Calculated properties

DFT-LDA run on Hf4TaMo3Nb4 in I4mm (remark: doubtful: it includes the strain energy of another functional's geometry) finished: mixing enthalpy with respect to P4/nmm HfTaNb and P4/nmm HfMoNb = 8.545 meV atom⁻¹